compound	system	method	remark	local spin population from Voronoi analysis [electrons]
Si	Ge_Si–V_Si, charge +1, spin 1/2, about Cs symmetry, nucleus: Si with 4 Si at 2.36 Å, 5.92 Å from the atom with the most spin, mean of 2 alike	r²SCAN on HSE06 geometries	sensitive to the k-mesh	0.015